When an unsupported 8-cation-layer (101) slab cleaved from ferroelectric o-HfO2 (Pca21) (polar axis: c, adsorbed HCl: 1 per face, cell area: 36 Å²) is calculated with r²SCAN+rVV10 (remark: not checked against measurements; it may have no barrier to the lower form; sensitive to the arrangement of H; only metastable; the k-mesh can miss a band edge), the EA (bulk band edge, positive polar face) is 2.12 eV and the E_vac − E_CBM(bulk) at the negative polar face is 4.43 eV.
We ran one-shot HSE06 on r²SCAN+rVV10 orbitals and geometries on an unsupported 8-cation-layer (110) slab cleaved from ferroelectric o-Hf0.5Zr0.5O2 (Pca21) (polar along c, Hf and Zr ordered in alternate layers, after adsorption of 1 HCl on each face of the 37 Å² cell) (remark: not checked against measurements; sensitive to the arrangement of H; the k-mesh can miss a band edge) and found that its χ (bulk CBM, two-surface average) is 3.04 eV.
We ran one-shot HSE06 on r²SCAN+rVV10 orbitals and geometries on an m-ZrO2 (100) slab in vacuum (P21/c, 6 cation layers) (biaxial strain ε = -1.5%, bare surfaces) (remark: not checked against measurements; the k-mesh can miss a band edge) and found that its χ (bulk CBM, two-surface average) is 3.00 eV.